Computed values

BiInO4 (space group #65) by r²SCAN+rVV10 => volume 13.2 Å³ per atom